transition-state theory on rev-vdW-DF2//r2SCAN+rVV10 (no better than guessing on published processes) run on bare Ru(0001) vs. a-HfO2 (6.7 OH/nm²), initial uptake of dichlorobis(cyclopentadienyl)hafnium after the inhibitor (dimethylamino)trimethylsilane (100 Pa; a layer with a one-molecule gap in each cell wherever it stays), precursor supplied at 10 Pa (remark: this method missed its lab check on sticking probabilities; first steps on ideal surfaces, not a film's selectivity; one patch of a glass that a learned potential made; the limits are for a further step that takes 1 s or no time; this approach missed its lab check on selectivity; uptake on HfO2 is rough; uptake on Ru(0001) is rough) finished: lower limit of log10 of the uptake rate on Ru(0001) over that on HfO2 (150 °C) = 11.4, lower limit of log10 of the uptake rate on Ru(0001) over that on HfO2 (250 °C) = 6.6, upper limit of log10 of the uptake rate on Ru(0001) over that on HfO2 (150 °C) = 12.7, upper limit of log10 of the uptake rate on Ru(0001) over that on HfO2 (250 °C) = 11.1